First-principles data

* zirconium oxide Zr<sub>3</sub>O (space group R-3c, rhombohedral): DFT-PBE modulus of rigidity 58 GPa, modulus of elasticity in tension 152 GPa